Calculated properties

PBEsol on HSE06 geometries gives a vacancy of O next to a vacancy of Zr in HfZrO4 (Pc) (polar orthorhombic phase, Hf and Zr in alternate (001) planes, charge -3, spin 1/2, on the O site with 1 Hf and 2 Zr at a mean 2.11 Å, about C1 symmetry, nucleus: Zr with 6 O at 2.00 to 2.28 Å, with the most spin) (remark: the isotropic part is numerically unsure by about 3 MHz; the isotropic part lacks core polarization) a ⁹¹Zr isotropic hyperfine coupling constant of -77.4 MHz. r2SCAN gives Ge (Fd3̄m, #227) ((111) equi-biaxial tensile straining with free Poisson relaxation perpendicular to the plane) a true stress averaged over the two in-plane directions at ε_biax = 24% of 12.3 GPa. HSE06-D3(BJ)//r²SCAN+rVV10 gives the reaction GaCl3(g) → GaCl2* + Cl* (dissociative adsorption; GaCl2 goes to the P atom and Cl to the In atom) at the two atoms of one dimer (bare In and bare P) on InP (001) (clean, 2x4 mixed-dimer reconstruction) (2.77 nm² slab cell) (remark: r2SCAN+rVV10 missed its lab check on barriers; the saddle may be that of another motion) a surface reaction barrier from the adsorbed reactant, E_act of 0.38 eV, a transition-state energy relative to the separated reactants of -1.89 eV, an Ea,rev of 0.01 eV and an Ea,overall (largest energy increase from any state to a later one) of 0.38 eV. ωB97M-V//ωB97X-D3(BJ) predicts that the gas-phase dissociative electron attachment e⁻ + InH(NMe2)2 → In(NMe2)2⁻ + H (remark: not checked against measurements) has a thermodynamic energy threshold E_thr at 0 K of 0.97 eV. rev-vdW-DF2//r²SCAN+rVV10 gives Hf(NEtMe)4 adsorbed on amorphous InGaZnO4 with 6.9 OH per nm² (associative (non-dissociative) adsorption at 0.43 nm⁻²) (remark: not checked against measurements; one small patch, and a learned potential made the glass; the surface is metastable, as it has a lower form; at best metastable, as a reacted form is lower in r2SCAN+rVV10) an adsorption energy, negative when adsorption is favourable of -2.12 eV. rev-vdW-DF2//r²SCAN+rVV10 gives the reaction O-H* + Ru(PhEt)(Et-chd) → O-Ru(PhEt)(Et-chd·H)* (Ru(PhEt)(Et-chd) = (1-ethyl-1,4-cyclohexadiene)(ethylbenzene)ruthenium) at a full inhibitor layer of acetic acid (bound by AcOH + OH* → C2H3O2* + H2O; 0.7 per nm²) on methylated amorphous SiO₂ with 2.8 × 10¹⁴ Si-CH₃/cm² and 1.4 × 10¹⁴ OH/cm² (SiOCH model) (lateral cell area: 1.45 nm²) (remark: not checked against measurements; one patch of a glass that a learned potential made; the slab may have a lower form) a transition-state energy relative to the separated reactants of 1.16 eV, a change in transition-state energy on inhibition, inhibited minus uninhibited, most favourable site on each surface of 0.62 eV and a reaction energy from the separated reactants to the adsorbed products of 0.28 eV. r²SCAN+rVV10 gives CF2 adsorbed on Si0.5Ge0.5(100)-(2×1), with one H on each dimer atom (coverage 0.82 per nm², reacted: its C on 1 Ge and 1 Si, inserted into a surface bond, and in the surface 1 Ge-Si bond opened) (remark: not checked against measurements; one random arrangement of the alloy; other products may be lower) a reaction energy for chemisorption from the gas, with reaction at the surface (negative = exothermic) of -2.35 eV. LDA gives In-substituted wurtzite GaN (33.3% cation-site substitution) ((0001)-oriented film at -3% biaxial strain, single Ga₃₂In₁₆N₄₈ special quasirandom structure) (remark: not checked against measurements) a static relative permittivity εr normal to c at constant strain of 10.31 and a static dielectric tensor component ε33 at fixed strain of 11.67. harmonic transition-state theory on RPBE//rev-vdW-DF2 predicts that MoHO₂Cl* → MoO₂Cl* + H* on Mo(110) (remark: the barrier may be too low, as DFT didn't follow the whole path) has a 200 °C forward rate constant, log10(k/s⁻¹) of 5.1, a 300 °C forward rate constant, log10(k/s⁻¹) of 6.5, a 400 °C forward rate constant, log10(k/s⁻¹) of 7.4 and a base-10 logarithm of the per-site reverse rate constant in s⁻¹ at 300 °C and unit coverages of 6.3. r2SCAN predicts that boron on a lattice site complexed with carbon at an interstitial site in diamond cubic Si (Fd3̄m, #227) (charge 0, C2v symmetry, local vibrational mode: the 4th highest of 4) has a harmonic isotope shift ν(¹³C) − ν(¹²C) for substitution of the defect C atom of -3.0 cm-1 and a Δω_harm (¹¹B→¹⁰B at defect B) of 4.9 cm-1. PBE0-D3(BJ) predicts that gaseous Hf(CF3)Cl3 has a Hf-C internuclear separation (center-ligand) of 2.272 Å, a Hf-Cl internuclear separation (center-ligand) of 2.295 Å, an intrinsic atomic orbital charge on the central Hf of 1.25 e and a QTAIM atomic charge q(Hf) at the central atom of 2.39 e. CCSD(T)//ωB97X-D3(BJ) predicts that the dissociative (e,2e) ionization of gas-phase Pd(OAc) to Pd⁺ and neutral OAc (remark: not checked against measurements) has a thermodynamic energy threshold E_thr at 0 K of 11.25 eV. CCSD(T)//ωB97X-D3(BJ) gives the gas-phase dissociative electron attachment e⁻ + AsHBr → AsBr⁻ + H (remark: not checked against measurements) a thermodynamic energy threshold E_thr at 0 K of 1.34 eV. RPBE//r²SCAN+rVV10 predicts that the removal of one surface atom as GaBr3(g) on hydroxylated β-Ga₂O₃(010) surface (5.8 terminal OH nm⁻², 5.8 bridging OH nm⁻²) after substitution of Br for 8.7 OH nm⁻² (lateral cell area of 1.37 nm²) (remark: not checked against measurements; a rebuilt layer, which a real surface needn't reach; an upper bound) has a ΔE_rem (minimum over sites found, any ligands supplied by the surface) of -0.06 eV. CCSD(T)//ωB97X-D3(BJ) predicts that the gas-phase dissociative electron attachment e⁻ + Zn(allyl)Me → ZnMe⁻ + allyl (remark: not checked against measurements) has a thermodynamic energy threshold E_thr at 0 K of 1.75 eV. PBEsol on r²SCAN geometries predicts that a single Cu impurity atom in fluorosilicate glass (FSG) (SiOF) with 7% F (q = -1, EF = Eg/2 above the VBM, average of the lowest-energy sites of all cells) (remark: not checked against measurements; the glass is a bond-switching model) has a solution energy referenced to bulk Cu of 4.61 eV and a solution energy relative to an isolated Cu atom of 0.54 eV.